Computed values

compound  space group  case  theory  remark  result  expt.
monoclinic HfZrMo4O16  C2  -  DFT (r2SCAN)  doubtful: two programs disagree under PBEsol  reflectance (589 nm) 17.22 %; extinction coefficient at 193 nm 1.182  -
CV2  Pbcn  -  DFT (PBEsol)  doubtful: two programs disagree under PBEsol  reflectance (589 nm) 58.03 %; extinction coefficient at 589 nm 3.627  -
trigonal RbCuScF6  P312  -  DFT (PBEsol)  -  reflectance (589 nm) 4.724 %; optical constant n at 589 nm 1.555; extinction coefficient at 589 nm 0.000; optical constant n at 193 nm 1.597; extinction coefficient at 193 nm 0.042  -
tetragonal HgPbSe  P4/nmm  -  MGGAC  doubtful  reflectance (589 nm) 43.97 %; optical constant n at 589 nm 3.925; extinction coefficient at 589 nm 1.941  -
tetragonal RuPdSi  P4/nmm  -  AM05  -  reflectance (589 nm) 43.84 %; optical constant n at 589 nm 3.181; extinction coefficient at 589 nm 2.275; optical constant n at 193 nm 1.475; extinction coefficient at 193 nm 1.683  -
TlAlPAs  I41md  on the lattice of InAlPAs  DFT (r2SCAN)  -  reflectance (589 nm) 58.08 %; optical constant n at 589 nm 3.360; extinction coefficient at 589 nm 3.613; optical constant n at 193 nm 1.315; extinction coefficient at 193 nm 2.397  -
trigonal Ga4NP3  P3m1  -1% uniaxial strain along [1-100]  DFT (r2SCAN)  -  reflectance (589 nm) 27.41 %; optical constant n at 589 nm 3.188; extinction coefficient at 589 nm 0.173; optical constant n at 193 nm 1.871; extinction coefficient at 193 nm 2.783  -
hexagonal HfTiP  P-62m  -0.5% uniaxial strain along [11-20]  DFT (r2SCAN)  -  reflectance (589 nm) 61.64 %; optical constant n at 589 nm 3.085; extinction coefficient at 589 nm 3.934; optical constant n at 193 nm 2.316; extinction coefficient at 193 nm 2.010  -
SnMoSe4  Cm  at 2 GPa  rev-vdW-DF2  -  reflectance (589 nm) 44.72 %; optical constant n at 589 nm 2.866; extinction coefficient at 589 nm 2.407; optical constant n at 193 nm 1.176; extinction coefficient at 193 nm 2.239  -
trigonal Ga2Al4As3Bi3  P3m1  on the lattice of Ga2Al4As3Sb3  DFT (PBEsol)  -  reflectance (589 nm) 41.69 %; optical constant n at 589 nm 4.311; extinction coefficient at 589 nm 1.168; optical constant n at 193 nm 0.890; extinction coefficient at 193 nm 2.344  -
tetragonal bismuth oxytelluride  I4/mmm  -  N12  -  reflectance (589 nm) 47.57 %; optical constant n at 589 nm 4.877; extinction coefficient at 589 nm 1.634; optical constant n at 193 nm 1.327; extinction coefficient at 193 nm 1.964  -
orthorhombic Rb2GeClBr3  Immm  on the lattice of Cs2GeClBr3  DFT (PBEsol)  doubtful  reflectance (589 nm) 15.88 %; extinction coefficient at 589 nm 0.284  -
tetragonal Ti4NiRh  P4/mmm  -  DFT (r2SCAN)  -  reflectance (589 nm) 61.54 %; optical constant n at 589 nm 3.638; extinction coefficient at 589 nm 4.040; optical constant n at 193 nm 0.874; extinction coefficient at 193 nm 2.405  -
Hf2RhZn3  P4mm  on the lattice of Hf2RhAu3  DFT (r2SCAN)  -  reflectance (589 nm) 52.27 %; optical constant n at 589 nm 3.424; extinction coefficient at 589 nm 3.021; optical constant n at 193 nm 1.250; extinction coefficient at 193 nm 1.962  -
cubic Sb2Ir2O7  Fd-3m  -  DFT (r2SCAN)  -  reflectance (589 nm) 23.78 %; optical constant n at 589 nm 1.705; extinction coefficient at 589 nm 1.277; optical constant n at 193 nm 2.048; extinction coefficient at 193 nm 1.998  -
magnesium metasilicate post-perovskite  Cmcm  -3% biaxial strain in the (001) plane  SCAN  -  reflectance (589 nm) 7.462 %; optical constant n at 589 nm 1.752; extinction coefficient at 589 nm 0.000; optical constant n at 193 nm 1.916; extinction coefficient at 193 nm 0.000  unstrained MgSiO3 (phase not stated): refractive index 1.65 (at 589 nm)